formula & system & functional & remark & average metal–nitrogen bond distance for surface N bonded to 5 cations [angstrom] & average Bader charge of surface N_5c [e] \\
\hline
free-standing rs-GaN(100) (bulk space group Fm-3m, thickness of 4 cation layers) & clean surface & r²SCAN+rVV10 & not checked against measurements & 2.11 & -1.65 \\